{"formula": "Ruddlesden-Popper Sr3Fe2O6", "xc": "rigid-ion Morse (force field)", "remark": "not the ground state", "volume [Å³/atom]": 13.9}
{"formula": "NiBiO4", "sg": "I41md", "case": "(110) surface, 4.7 Å film", "xc": "DFT (PBEsol)", "surface energy [J/m2]": 0.67}
{"formula": "orthorhombic CsTl2NbTe2Se2", "sg": "Fmm2", "xc": "DFT (r2SCAN)", "volume [Å³/atom]": 37.4}
{"formula": "hexagonal Mg3PdAl3Ge2", "sg": "P-62m", "case": "germanium-site arsenic, 25% As", "xc": "DFT (r2SCAN)", "lattice constant a [Å]": 6.715, "lattice constant c [Å]": 4.040, "mean distance from the doped site to its 9 nearest neighbours [Å]": 2.815, "change in volume per atom [%]": 0.061}
{"formula": "Cu3PS4", "sg": "I-42m", "case": "As substituting for P, 1 in 4", "xc": "RS-DDH", "calculated widest gap near the Fermi level [eV]": 1.273, "calculated gap between filled and empty levels [eV]": 1.273}
{"formula": "monoclinic Nb2V2B3", "sg": "C2/m", "xc": "DFT (r2SCAN)", "volume [Å³/atom]": 12.3}
{"formula": "cubic PbTe2", "sg": "Pa-3", "case": "neutral tellurium vacancy defect, 24-atom cell, Pb-rich", "xc": "DFT (r2SCAN)", "formation energy [eV]": 0.46}
{"formula": "RaSr2S3", "sg": "P-3m1", "case": "neutral Ra vacancy, 24-atom cell, from the pure elements", "xc": "r2SCAN+D3(BJ)", "formation energy [eV]": 7.65}